With PBEsol, we obtain for Ir5Ni in P4/mmm (+1% biaxial strain in the (110) plane) a lowest zone-center optical phonon frequency (negative if imaginary) of 75.46 1/cm.

Calculations on orthorhombic Pd2B in Pnnm (+2% uniaxial strain parallel to [001]) with PBEsol+SOC yield a density of electronic states g(E) within roughly 0.2 eV on either side of the Fermi level of 0.284 states/eV per atom.

With PET-OMat-S+D3(BJ) (machine-learned potential), we obtain for triclinic AsSBr in P-1 an enthalpy of formation of -0.46 eV/atom.

Calculations on tetragonal GdIr2Ga2 in I4/mmm (+2% uniaxial strain parallel to [001]) with PBEsol (remark: without LO-TO splitting) yield a top zone-centre optical mode of 260 1/cm.

Calculations on trigonal TlMgScCl6 in P312 with PBEsol yield a directional harmonic mean hole mass ⟨1/mh*⟩⁻¹ of 0.736 m₀, an arithmetic mean of the Voigt and Reuss shear moduli of 8.52 GPa, a Hill Young's modulus EH of 22.46 GPa, a single-crystal elastic constant C11 of 43.13 GPa and a single-crystal elastic constant C12 of 20.25 GPa.

With HSE06, we obtain for NbRu2Fe in I4/mmm a calculated bandgap of 0.00 eV.

With HSE06, we obtain for orthorhombic Fr2LiTl3Cl6 in Amm2 a calculated bandgap of 3.87 eV.

With LDA, we obtain for monoclinic AsTe2 in C2/m (remark: without LO-TO splitting) a top zone-centre optical mode of 195 1/cm.